Q: What does r2SCAN meta-GGA give for interstitial O in non-crystalline In-Ga oxide of metal ratio In:Ga = 1:2 (where at net charge 0 the defect is a peroxide dumbbell, its two O ends bound to Ga at 1.88/2.12 Å and 2.00/2.01 Å respectively) (remark: a learned potential made the glass; not checked against measurements, and a related check on crystals missed; one site in one model; includes a lasting rearrangement of the glass)?
A: The charge-state transition level (2−/0) referenced to the VBM is 0.64 eV.

Q: What does DD-RSH-CAM give for an As interstitial defect in monoclinic Al₇BN₈ (Cm) (ordered alloy) (remark: a lower state may be missing; this method missed its lab check)?
A: The charge-state transition level (2+/3+) referenced to the VBM is 2.75 eV, the charge-state transition level (2+/3+) under the CBM is 3.17 eV, the charge-state transition level (+/2+) referenced to the VBM is 3.12 eV, the charge-state transition level (+/2+) under the CBM is 2.80 eV, the charge-state transition level (2−/−) referenced to the VBM is 4.93 eV and the charge-state transition level (2−/−) under the CBM is 0.99 eV.

Q: What does G0W0 from r2SCAN + r2SCAN relaxation energies give for As substituting for Al in α-alumina (R3̄c) (remark: the host's gap may be too narrow; not converged with the cell's size; not checked against measurements)?
A: The charge-state transition level (0/2+) referenced to the VBM is 4.39 eV, the charge-state transition level (−/0) referenced to the VBM is 6.91 eV and the charge-state transition level (2−/−) referenced to the VBM is 7.26 eV.

Q: What does HISS give for Pd on Si's site next to interstitial H in diamond cubic Si (Fd-3m) (net spin 0 μB at charge +1 and 1 μB at charge 0) (remark: this method missed its lab check)?
A: The charge-state transition level (0/+) referenced to the VBM is 0.57 eV and the charge-state transition level (0/+) under the CBM is 0.85 eV.

Q: What does HSE06 hybrid DFT give for Se substituting for Si in zinc blende Si₀.₅Ge₀.₅ (F4̄3m) (atomically ordered alloy, net magnetization 0 μB/cell (q = +2), 1 μB/cell (q = +1))?
A: The charge-state transition level (+/2+) referenced to the VBM is 0.43 eV and the charge-state transition level (+/2+) under the CBM is 0.66 eV.

Q: What does HSE06 + a hydrogenic model with r2SCAN's band mass give for Ga on Sn's site in α-SnO (P4/nmm) (remark: an unsure finite-size correction; this method missed its lab check)?
A: The charge-state transition level (−/0) referenced to the VBM is 0.11 eV and the charge-state transition level (−/0) under the CBM is 0.23 eV.

Q: What does HSE06 hybrid DFT give for a vacancy of B in cubic BAs (F-43m) (net spin 2 μB at charge -1 and 1 μB at charge -2) (remark: the spin is unsure)?
A: The charge-state transition level (2−/−) referenced to the VBM is 1.15 eV and the charge-state transition level (2−/−) under the CBM is 0.68 eV.

Q: What does DD-RSH-CAM give for Ge substituting for B in hexagonal boron nitride (remark: this method missed its lab check)?
A: The charge-state transition level (0/+) referenced to the VBM is 3.70 eV, the charge-state transition level (0/+) under the CBM is 3.03 eV, the charge-state transition level (−/0) referenced to the VBM is 4.15 eV and the charge-state transition level (−/0) under the CBM is 2.58 eV.

Task: estimate the G0W0 from r2SCAN + r2SCAN relaxation energies result for a Mo interstitial defect in gallium arsenide (remark: a lower state may be missing; spin-orbit coupling matters here, and is left out; less sure for a partly filled d or f shell; not converged with the cell's size; not checked against measurements).
Answer: charge-state transition level (0/+) referenced to the VBM 0.82 eV

Task: estimate the rev-vdW-DF2 result for C_Se adjacent to V_Se in the same Se plane, free-standing 2H-WSe₂ single layer (remark: such values missed their lab check).
Answer: charge-state transition level (−/0) referenced to the VBM 0.96 eV, charge-state transition level (−/0) under the CBM 0.64 eV, charge-state transition energy E(0/-1) on the absolute vacuum scale -4.36 eV, charge-state transition level (2−/−) referenced to the VBM 1.84 eV, charge-state transition level (2−/−) under the CBM -0.24 eV and charge-state transition energy E(-1/-2) on the absolute vacuum scale -3.47 eV

Q: What does r2SCAN+rVV10 with HSE06 band edges give for C substituting for Zn in zinc telluride (remark: spin-orbit coupling matters here, and is left out; a charge may not be stable)?
A: The charge-state transition level (+/2+) referenced to the VBM is 0.11 eV and the charge-state transition level (+/2+) under the CBM is 2.21 eV.

Q: What does HSE06 hybrid DFT give for F substituting for O in sinoite (disilicon dinitride oxide) (charge-state-specific ground-state geometry) (remark: not checked against measurements)?
A: The charge-state transition level (−/+) referenced to the VBM is 3.87 eV, the rate of change with pressure of E_T − E_V for the (+1/-1) level is -9 meV/GPa and the d[E_C − ε(+1/-1)]/dP is 67 meV/GPa.

Task: estimate the r2SCAN with HSE06 band edges result for Ru substituting for Pb in tetragonal lead titanate (remark: less sure for a partly filled d or f shell; the host's gap is unsure).
Answer: charge-state transition level (+/4+) referenced to the VBM 0.68 eV, charge-state transition level (+/4+) under the CBM 2.38 eV, charge-state transition level (0/+) referenced to the VBM 1.49 eV and charge-state transition level (0/+) under the CBM 1.56 eV

Q: What does DD-RSH-CAM give for interstitial Al in C (Fd-3m) (remark: a lower state may be missing; this method missed its lab check)?
A: The charge-state transition level (2+/3+) referenced to the VBM is 0.85 eV, the charge-state transition level (2+/3+) under the CBM is 4.70 eV, the charge-state transition level (+/2+) referenced to the VBM is 1.82 eV, the charge-state transition level (+/2+) under the CBM is 3.74 eV and the charge-state transition level (0/+) referenced to the VBM is 2.12 eV.

Q: What does dielectric-dependent range-separated hybrid r2SCAN give for substitutional defect In_Si in an unsupported MoSi₂N₄ sheet one monolayer thick (remark: an unsure charge correction; such values missed their lab check)?
A: The charge-state transition level (2−/−) referenced to the VBM is 3.02 eV, the charge-state transition level (2−/−) under the CBM is -0.17 eV and the charge-state transition energy E(-1/-2) on the absolute vacuum scale is -3.01 eV.

Task: estimate the DD-r2SCAN result for an O vacancy neighboring a H interstitial defect in quartz-type germanium dioxide (charge-state-specific ground-state geometry) (remark: not checked against measurements).
Answer: charge-state transition level (−/+) referenced to the VBM 6.03 eV, rate of change with pressure of E_T − E_V for the (+1/-1) level -5 meV/GPa and d[E_C − ε(+1/-1)]/dP 53 meV/GPa

Q: What does HSE06 hybrid DFT give for interstitial Ta in monoclinic ZrO2 (P21/c) (remark: a lower state may be missing; spin-orbit coupling matters here, and is left out; less sure for a partly filled d or f shell; an unsure finite-size correction; the host's gap may be too narrow; this method missed its lab check)?
A: The charge-state transition level (4+/5+) referenced to the VBM is 2.35 eV and the charge-state transition level (4+/5+) under the CBM is 2.92 eV.

Task: estimate the r2SCAN+rVV10 + SOC result for interstitial Li inside the layer in free-standing monolayer 2H-MoSe2 (remark: the same atoms are lower as another defect; such values missed their lab check).
Answer: charge-state transition level (−/0) referenced to the VBM 1.23 eV, charge-state transition level (−/0) under the CBM 0.24 eV, charge-state transition energy E(0/-1) on the absolute vacuum scale -4.25 eV, charge-state transition level (2−/−) referenced to the VBM 2.02 eV, charge-state transition level (2−/−) under the CBM -0.56 eV and charge-state transition energy E(-1/-2) on the absolute vacuum scale -3.46 eV

Q: What does HSE06 hybrid DFT give for N on O's site in ZrSiO4 (I41/amd) (in its lowest form at each charge) (remark: not checked against measurements)?
A: The charge-state transition level (−/0) referenced to the VBM is 2.49 eV, the rate of change with pressure of E_T − E_V for the (0/-1) level is 5 meV/GPa and the d[E_C − ε(0/-1)]/dP is 23 meV/GPa.

Q: What does HSE06 hybrid DFT give for C substituting for As in alpha-arsenic triselenide (site 4e (3 × Se, mean bond length 2.42 Å)) (remark: not checked against measurements)?
A: The charge-state transition level (0/+) referenced to the VBM is 0.58 eV, the charge-state transition level (0/+) under the CBM is 1.48 eV, the charge-state transition level (−/0) referenced to the VBM is 1.49 eV and the charge-state transition level (−/0) under the CBM is 0.57 eV.

Q: What does G0W0 from r2SCAN + r2SCAN relaxation energies give for Cu substituting for Sr in cubic strontium titanate (Pm3̄m) (remark: less sure for a partly filled d or f shell; the host's gap is unsure; not converged with the cell's size; not checked against measurements)?
A: The charge-state transition level (0/+) referenced to the VBM is 1.06 eV.

Q: What does G0W0 from r2SCAN + r2SCAN relaxation energies give for Ge substituting for S in hawleyite (cadmium sulfide) (remark: an unsure finite-size correction; not converged with the cell's size; not checked against measurements)?
A: The charge-state transition level (2+/4+) referenced to the VBM is 0.88 eV.

Q: What does HSE06 hybrid DFT give for B substituting for Al in monoclinic ordered Ga₀.₁₂₅Al₀.₈₇₅N (Cm) (ordered-alloy cell, site 4b, N coordination number 4, mean interatomic distance to these N atoms 1.89 Å) (remark: a charge may not be stable; the host's gap may be too narrow)?
A: The charge-state transition level (0/2+) referenced to the VBM is 0.04 eV and the charge-state transition level (0/2+) under the CBM is 5.19 eV.

Q: What does DD-RSH-CAM give for a Fe interstitial defect in 4H-silicon carbide (remark: a lower state may be missing; less sure for a partly filled d or f shell; this method missed its lab check)?
A: The charge-state transition level (+/2+) referenced to the VBM is 1.16 eV, the charge-state transition level (+/2+) under the CBM is 2.17 eV, the charge-state transition level (−/+) referenced to the VBM is 3.11 eV and the charge-state transition level (−/+) under the CBM is 0.23 eV.

Q: What does HSE06 on r2SCAN geometries give for an additional indium atom in an amorphous Si-rich SiN:H matrix with 13 atomic percent hydrogen (cell average, taking the minimum-energy configuration from each cell) (remark: not checked against measurements; the glass is a bond-switching model; charge or spin leaves the guest in some cells)?
A: The charge-state transition level (0/+) referenced to the VBM is 2.29 eV.

Q: What does DD-RSH-CAM give for N substituting for S in 2H-molybdenum disulfide (remark: may be too deep; this method missed its lab check)?
A: The charge-state transition level (−/0) referenced to the VBM is 0.38 eV and the charge-state transition level (−/0) under the CBM is 1.09 eV.

Q: What does r2SCAN meta-GGA give for amorphous gallium zinc oxide (1:1 Ga:Zn) with one O replaced by N (parent site O, CN = 4: Ga (1.83 Å), Zn (1.97, 2.07, 2.31 Å)) (remark: a learned potential made the glass; not checked against measurements, and a related check on crystals missed; one site in one model)?
A: The charge-state transition level (−/+) referenced to the VBM is 0.57 eV.

Q: What does r2SCAN meta-GGA give for interstitial C in monoclinic HfO2 (P21/c) (net spin 1 μB at charge +3 and 0 μB at charge +2, in a metastable form at charge +2) (remark: one charge is never the lowest (negative U); this method missed its lab check)?
A: The charge-state transition level (2+/3+) referenced to the VBM is 1.62 eV and the charge-state transition level (2+/3+) under the CBM is 2.97 eV.

Q: What does HSE06 hybrid DFT give for Zn substituting for Al in monoclinic ordered Sc₀.₁₂₅Al₀.₈₇₅N (Cm) (ordered alloy, Wyckoff position 2a, coordinated by 4 N at an average distance of 1.91 Å) (remark: the host's gap may be too narrow; not checked against measurements)?
A: The charge-state transition level (−/0) referenced to the VBM is 1.02 eV and the charge-state transition level (−/0) under the CBM is 4.36 eV.

Task: estimate the r2SCAN+rVV10 result for C-for-Se substitution in a freestanding 1T-phase PtSe₂ monolayer (remark: such values missed their lab check).
Answer: charge-state transition level (0/+) referenced to the VBM -0.23 eV, charge-state transition level (0/+) under the CBM 1.80 eV, charge-state transition energy E(+1/0) on the absolute vacuum scale -6.18 eV, charge-state transition level (−/0) referenced to the VBM 1.70 eV, charge-state transition level (−/0) under the CBM -0.13 eV and charge-state transition energy E(0/-1) on the absolute vacuum scale -4.25 eV

Task: estimate the HISS result for a N interstitial defect in monoclinic IGZO (P2/m) (cation-ordered cell, M = 0 μB at charge +3, M = 1 μB at charge +2) (remark: an unsure charge correction; this method missed its lab check).
Answer: charge-state transition level (2+/3+) referenced to the VBM 1.36 eV and charge-state transition level (2+/3+) under the CBM 2.69 eV

Q: What does DD-r2SCAN give for As on Si's site in beta-Si3N4 (P63/m) (net spin 1 μB at charge -4 and 0 μB at charge -5) (remark: it has rearranged away from the named sites; one charge is never the lowest (negative U); an unsure charge correction)?
A: The charge-state transition level (5−/4−) referenced to the VBM is 6.06 eV and the charge-state transition level (5−/4−) under the CBM is 0.89 eV.